First-principles data

Task: estimate the DFT (PBEsol) result for a single Sn adatom on H-terminated Si(111) (one H per surface Si atom) (unreacted with the surface) (remark: the same calculation in r2SCAN+rVV10 missed its lab check; the intact adatom is only metastable; the program warned about an electronic state).
Answer: energy released on adsorbing a free atom from vacuum (positive if exothermic) 1.11 eV

Task: estimate the CCSD(T) with a fixed core hole on r2SCAN+rVV10 geometries result for an F atom (bonded to C; one of 6 alike) of gaseous hexafluoroethane (C2F6) (isolated molecule).
Answer: E$_{B}$(F 1s) − E$_{B}$(F 1s, F bonded to H in HF gas) 0.98 eV

Q: What does r2SCAN+rVV10//rev-vdW-DF2 give for the reaction SiC* → C* + Si* on Al/Co-terminated CoAl(110) (remark: not checked against measurements; the slab's lower magnetic state isn't used)?
A: The reaction energy at infinite separation of the adsorbed species is -0.94 eV.

Task: estimate the RPBE//r2SCAN+rVV10 result for the etch step *OH + *OH → *O + H2O(g) (H2O forming from OH and a neighbouring OH; once the site has reacted with 2 HBr) on bare bixbyite In2O3(111) (1.78 nm² cell) (remark: not checked against measurements; a better way to the gas may need less; the product is barely a minimum).
Answer: energy required to desorb the volatile reaction product 0.57 eV

Task: estimate the r2SCAN meta-GGA result for hydrogen interstitial defect in a-In-Mg-O, In/Mg = 5/1 (145-atom sample no. 6) (remark: a learned potential made the glass; not checked against measurements; the RPA puts such levels lower in energy).
Answer: conduction band minimum minus the (+1/-1) transition level from the lowest formation energy over sites in each charge state (only the hydride included for -1) -1.55 eV

Task: estimate the LAK on r2SCAN geometries result for an O atom (bonded to 2 In and 2 Zn; to 2 In and 1 Zn without the defect; 3.02 Å from the defect) at interstitial H (charge -1; as a hydroxyl; nearest metals Zn at 2.5 Å, Zn at 2.5 Å, In at 2.7 Å, Ga at 2.7 Å and Zn at 3.2 Å) in a-InGaZnO (In:Ga:Zn = 2:1:3) (remark: such values missed their lab check; a learned potential made the glass; it may ionize in a larger cell; metals trap two of the electrons, and in HSE06 such forms are almost never as stable as charge +1).
Answer: NQCC C_Q for ¹⁷O 2.80 MHz

Task: estimate the r2SCAN meta-GGA result for a Ga atom (bonded to 4 O; 2.91 Å from the defect) at an O vacancy with one H 2.7 Å away (charge -1; as H on metal; the missing O was bonded to 1 Ga and 2 Zn; the metals nearest to the vacant site are Ga at 1.4 Å, Zn at 1.8 Å, Ga at 2.9 Å, Zn at 3.4 Å and Ga at 3.7 Å) in amorphous InGaZnO4 of low density (5.53 g/cm³) (remark: not checked against measurements; a learned potential made the glass; metals trap two of the electrons, and in HSE06 such forms are almost never as stable as charge +1; without the cell's charged background, about 0.2 eV higher per unit of positive charge; with the core hole its sign may differ).
Answer: initial-state ΔBE(Ga 1s) vs. the Ga mean in the defect-free film -0.37 eV and initial-state Ga 1s core-level binding energy shift relative to the same atom in the defect-free structure -0.24 eV

Task: estimate the HSE06 hybrid DFT result for palladium at an interstitial site (Pd$_{i}$) in Al$_{4}$Sb$_{3}$As (space group P$\bar{4}$3m, #215) (an ordered alloy).
Answer: nearest-neighbour Pd–Al distance, charge state 0 2.50 Å

Task: estimate the r2SCAN meta-GGA result for cleavage on the (10-10) plane of InN (space group P63mc) (wurtzite structure, cut between atomic planes 2.05 Å apart, with In and N outermost on both sides) (remark: on a k-mesh that may miss the band edges).
Answer: computed band-gap energy at an unrelaxed cleavage opening of 0.15 Å 0.00 eV, computed band-gap energy at an unrelaxed cleavage opening of 0.3 Å 0.00 eV, computed band-gap energy at an unrelaxed cleavage opening of 0.45 Å 0.00 eV, computed band-gap energy at an unrelaxed cleavage opening of 0.6 Å 0.00 eV, computed band-gap energy at an unrelaxed cleavage opening of 0.8 Å 0.00 eV and computed band-gap energy at an unrelaxed cleavage opening of 1.05 Å 0.00 eV

Q: What does r2SCAN+rVV10 give for the reaction W-O + H2S → W-SH + H-O of one molecule with one W-O bond in WO$_{3}$ in non-crystalline form (at one 1.81 Å bond picked as typical, with the attacked W bonded to 4 O, and the leaving O to 2 W at an angle of 124° to the bond) (remark: a learned potential made the glass; its cells are open ones, with large voids; the attacked bond doesn't fully break)?
A: The zero-point energy (ZPE) contribution to the transition state energy, referenced to the isolated molecule and the empty glass is 0.00 eV and the change in zero-point energy on reaction (from the free molecule and the empty glass) is 0.15 eV.

Task: estimate the DD-PBE0 result for substitutional F at the O site in amorphous Ga$_{2}$O$_{3}$ (at an O site originally bonded to Ga at 1.84 Å, Ga at 1.84 Å, Ga at 1.91 Å, Fermi level at the conduction band minimum, against ½F2 and ½O2) (remark: a learned potential made the glass; not checked against measurements; one site in one model; may include the glass's own relaxation; includes a lasting rearrangement of the glass).
Answer: charged-state formation energy (q = +1) 1.14 eV

Task: estimate the PBE0-D3(BJ)//ωB97X-D3(BJ) result for the gas-phase dissociative ionization e⁻ + Ti(NMe2)4 → Ti(NMe2)3 + NMe2⁺ (rearranged) + 2 e⁻ (remark: not checked against measurements).
Answer: thermochemical threshold at 0 K 9.14 eV

Q: What does r2SCAN meta-GGA give for the recoil ejection of F from the surface of Si0.5Ge0.5(100)-(2×1), with one H on each dimer atom, then modified (H replaced by F: 6.5 per nm²) (kick along the outward normal to the F atom, which has 1 F-Si bond to the surface and is outermost, 1.22 nm² cell at 0 K) (remark: on a coarse k-mesh that may miss the band edges)?
A: The computed slab band gap before the recoil is 0.48 eV.

Q: What does r2SCAN on HSE06 geometries give for a cadmium substitutional on silicon (Cd$_{Si}$) in 4H-carborundum (4H polytype, charge -1, spin 1/2, on the hexagonal site of Si, about C1 symmetry, nucleus: C with 3 Si at 1.81 to 1.84 Å and 1 Cd at 2.15 Å, 3.5 Å from the atom with the most spin)?
A: The site spin magnetisation (Voronoi-cell integration) is 0.156 electrons.

Task: estimate the rev-vdW-DF2 result for the reaction CH3NC(CH2)N* → CH3NC(CH)N* + H* on Al/Cu-terminated θ-CuAl2(101).
Answer: stretched C-H bond length in the TS geometry (bond breaking) 1.74 Å, imaginary frequency of the transition state (magnitude, rigid slab) 1003 1/cm, net QTAIM charge on the adsorbate in the transition state -2.82 e and ZPE correction to the forward barrier -0.16 eV

Task: estimate the r2SCAN+rVV10 with PBEsol's Born charges and ε∞ result for rutile TiO$_{2}$ with 3 Ti replaced by P and 1 by Li in a supercell of 16 formula units (lowest arrangement found, stress-free, space group P1, the ideal rutile cell's axes a ≤ b, single domain at 0 K and fixed strain) (remark: this method missed its lab check; the rutile cell can't hold a distortion that may lower it; the cell is polar, so this may be a frozen ferroelectric's response; undoped rutile TiO2 comes out much too soft).
Answer: ⟨ε$_{s}$⟩ 43.0, static relative permittivity along the a axis 36.6, static dielectric constant along b 42.0 and static dielectric constant along c 50.2

Task: estimate the HSE06-D3(BJ)//r2SCAN+rVV10 result for the reaction H(g) + SiH3* → SiH2* + H2(g) (abstraction by a radical) at a surface C atom on otherwise H-covered diamond(110) (a neighbouring C bears H, 1.07 nm² cell) (remark: r2SCAN+rVV10 missed its lab check on barriers; no saddle was found).
Answer: overall kinetic barrier for reaction and desorption (largest cumulative climb between any state and a later one) 0.07 eV

Q: What does r2SCAN+rVV10 give for a single W adatom on a coherently strained Ag bilayer on a substrate of Ru(0001) (remark: the added element's arrangement is assumed)?
A: The shortest distance to an Ag atom at the transition state of the lowest-barrier hop is 2.70 Å, the Δz from the clean surface's topmost atom, at the saddle point of the hop with the lowest activation energy is 2.16 Å, the QTAIM (Bader) charge at the saddle point of the lowest-barrier hop is 0.30 e and the Hirshfeld spin moment (absolute value) of the diffusing adatom at the top of the lowest hopping barrier is 4.19 Bohr magnetons.

Task: estimate the r2SCAN meta-GGA result for an O atom (bonded to 4 In; 2.97 Å from the defect) at interstitial H (charge -1; as a hydroxyl; nearest metals In at 2.6 Å, In at 2.7 Å, In at 2.7 Å, In at 3.0 Å and In at 3.1 Å) in a-InGaZnO (In:Ga:Zn = 4:1:1) (remark: such values missed their lab check; a learned potential made the glass; it may ionize in a larger cell; metals trap two of the electrons, and in HSE06 such forms are almost never as stable as charge +1).
Answer: NQCC C_Q for ¹⁷O -1.94 MHz and asymmetry η$_{Q}$ of the quadrupole coupling tensor 0.78

Task: estimate the r2SCAN meta-GGA result for an In atom (bonded to 5 O; to 6 O without the defect; 2.57 Å from the defect) at an O vacancy holding one H (charge +1; as H on metal; the missing O was bonded to 2 In and 2 Ga; nearest metals Ga at 1.8 Å, Ga at 2.1 Å, In at 2.5 Å, In at 2.6 Å and In at 3.6 Å) in a-InGaZnO (In:Ga:Zn = 3:2:1) (remark: not checked against measurements; a learned potential made the glass; without the cell's charged background, about 0.2 eV higher per unit of positive charge; with the core hole its sign may differ).
Answer: initial-state ΔBE(In 1s) vs. the In mean in the defect-free film 0.41 eV and initial-state In 1s core-level binding energy shift relative to the same atom in the defect-free structure 0.28 eV

Q: What does RPBE give for a single In adatom at an A step (with a square microfacet) of Rh(111)?
A: The energy change for attachment to the step from the lower terrace, relative to the terrace site is -0.725 eV.

Q: What does HSE06-D3(BJ)//r2SCAN+rVV10 with a CCSD(T) cluster correction give for the etch step (*O)2SiF2 + HCl(g) + NH3(g) → (*O)SiClF2 + *OH + NH3(g) (HCl breaking the Si-O back bond, with NH3 as the proton's relay; once the site has reacted with 1 HF) on amorphous SiO$_{2}$ with a surface OH concentration of 4.1 × 10¹⁴ cm⁻² (at the Si that starts bonded to F at 1.57, F at 1.58, O at 1.60 and O at 1.61 Å, whose 1.61 Å bond breaks, 1.45 nm² cell) (remark: r2SCAN+rVV10 missed its lab check on barriers; a higher saddle may lie on the way; one patch of a glass that a learned potential made; one site of one small amorphous model; the product is barely a minimum; the saddle covers only a later part of the step; the saddle covers only part of the step; the surface is metastable, as it has a lower form)?
A: The backward activation energy E$_{a}$,b (adsorbed products as reference) is 0.05 eV.

Q: What does r2SCAN meta-GGA give for aluminium phosphide (space group F$\bar{4}$3m, #216) (in tension along [111], other stresses relaxed)?
A: The elastic strain energy per atom under a tensile strain of 1% is 1.1 meV atom⁻¹, the elastic strain energy per atom under a tensile strain of 2.5% is 6.5 meV atom⁻¹, the elastic strain energy per atom under a tensile strain of 5% is 25.2 meV atom⁻¹, the elastic strain energy per atom under a tensile strain of 7.5% is 55.2 meV atom⁻¹, the elastic strain energy per atom under a tensile strain of 10% is 95.1 meV atom⁻¹ and the elastic strain energy per atom under a tensile strain of 12.5% is 142.9 meV atom⁻¹.

Task: estimate the HSE06 hybrid DFT result for Mg on Hf's site next to Ta on Hf's site in HfO2 (space group Pca21) (charge -2, spin 1/2, about C1 symmetry, nucleus: Hf with 7 O at 2.05 to 2.25 Å, 3.56 Å from the atom with the most spin) (remark: hardly checked against measurements for such a metal; the electron may be partly the host's own; the isotropic part lacks core polarization).
Answer: hafnium-177 hyperfine interaction tensor eigenvalue closest to zero 7.98 MHz, ¹⁷⁷Hf A-tensor eigenvalue of intermediate magnitude 8.54 MHz and largest-magnitude principal value of the ¹⁷⁷Hf hyperfine tensor 8.99 MHz